Calculated properties

Within HISS, a neutral Te-on-Sb antisite in a sheet of SnBiSbTe4 (28-atom cell) is found to have a calculated HOMO-LUMO gap of 0.000 eV.
Neutral interstitial Sn (Sn_i) in GeO2Sn (P4/nmm) (32-atom supercell) was studied in rVV10, where its calculated HOMO-LUMO gap equals 0.000 eV.
Within r²SCAN0, P incorporated on the O sublattice (P_O) (site 1 of 4) in potassium pentavanadate (P31m) (1 out of 28) is found to have a calculated HOMO-LUMO gap of 1.850 eV, a net spin magnetization integrated over the cell of 1 μ_B and a maximum atom-resolved spin moment of 0.550 μ_B.
C incorporated on the O sublattice (C_O) (6-fold site) in barium zirconate (I4/mcm) (16.7% C-doped) was studied in LAK, where its calculated HOMO-LUMO gap equals 0.000 eV.